Simulation summary

W replacing Ga near the interface of an amorphous Al2O3 layer on amorphous InGaZnO4, d = 0.6 Å from interface 2 into a-InGaZnO4, local coordination 5 × O
functional: HSE06
remark: one site in one model
net spin moment (charge state +3): 0.00 μB
length of the W atom's shortest bond, to O (charge state +3): 1.755 Å
intrinsic atomic orbital (IAO) charge of the W atom (charge state +3): 2.04 e

a Ga vacancy near the interface of Al2SiO5 on GaN(0001), 0.8 Å into the GaN from interface 1, the Ga face, (0001), of GaN against Al2SiO5, at a site bonded to 3 N + 1 O
functional: HSE06
remark: one site in one model; the defect moves or rebonds away from this site
net spin moment (charge state +2): 1 μB
shortest distance across the vacancy, N-N (charge state +2): 1.17 Å
largest Hirshfeld spin of one atom, on N (charge state +2): 0.57 μB

N on O's site with added H near the interface of amorphous Al2O3 on amorphous InGaZn4O7, 2.2 Å into the amorphous InGaZn4O7 from interface 1
functional: HSE06
remark: one site in one model; the passivant doesn't stay bonded at the defect; its depth differs with its charge
net spin moment (charge state +6): 0.00 μB

V_N near the HfO2/GaN(0001) interface, d = 4.1 Å from interface 1 into GaN, (0001) Ga-face of GaN abutting HfO2, NN: 4 Ga
functional: HSE06
remark: one site in one model
net spin moment (charge state 0): 1 μB
shortest distance across the vacancy, Ga-Ga (charge state 0): 2.90 Å
largest Hirshfeld spin of one atom, on Ga (charge state 0): 0.16 μB

a Ga vacancy near the interface of pseudomorphic Al0.25Ga0.75N on GaN(0001), 3.5 Å into the Al0.25Ga0.75N from interface 2, the N face, (000-1), of GaN against Al0.25Ga0.75N, at a site bonded to 4 N
functional: HSE06
remark: one site in one model; the defect moves or rebonds away from this site
net spin moment (charge state +2): 1 μB
shortest distance across the vacancy, N-N (charge state +2): 1.43 Å
largest Hirshfeld spin of one atom, on N (charge state +2): 0.59 μB

Si dangling bond with three O back-bonds plus an added F atom near the interface between SiO2 and Si(001), model 2, d_int = 2.6 Å (in a-SiO2, from interface #1)
functional: HSE06
remark: one site in one model
net spin moment (charge state 0): 0.00 μB
length of the F atom's shortest bond, to Si (charge state 0): 1.573 Å
intrinsic atomic orbital (IAO) charge of the F atom (charge state 0): -0.54 e

one N atom on free-standing monolayer H-phase MoS2 with the closest cross-face pair of S vacancies, at the TS for diffusion through the layer
functional: HSE06-D3(BJ) on r2SCAN+rVV10 geometries
remark: bonds of the sheet break open
net spin moment: 1 μB
theoretical gap between the filled and empty levels at Γ (in a periodic sheet of 79 atoms): 0.76 eV

V_O near the interfaces of a ZrO2/SiO2 bilayer on Si(001), a-SiO2, 0.4 Å from interface 3, the 2nd SiO2/ZrO2 interface, 1 Si + 2 Zr nearest neighbours
functional: HSE06
remark: one site in one model
net spin moment (charge state +2): 0.00 μB
shortest distance across the vacancy, Si-Zr (charge state +2): 3.66 Å